DFT results

Formula & Space group & Theory & Energy of formation [eV per atom] \\
\hline
La4Mg3Ni2 & P2/m, No. 10 & r²SCAN & -0.20 \\
LaRu2Ge2 & I4/mmm, No. 139 & r²SCAN & -0.74 \\
TbFeAl4 & P21/m, No. 11 & r²SCAN & -0.35 \\
FeCoPd6 & P4/mmm, No. 123 & r²SCAN & -0.07 \\